Within PET-OMat-S (machine-learned potential), orthorhombic ordered Ni2Si0.5Ge0.5 (Pmn21) is found to have a ΔEf of -0.4 eV atom⁻¹. trigonal FrKNaAs (P-3m1) was studied in r2SCAN meta-GGA, where its Voigt–Reuss–Hill shear modulus equals 6.47 GPa, its aggregate Young's modulus Y (VRH) equals 15.46 GPa, its stiffness matrix element C11 equals 29.58 GPa, its stiffness matrix element C12 equals 8.11 GPa and its stiffness matrix element C13 equals 4.70 GPa.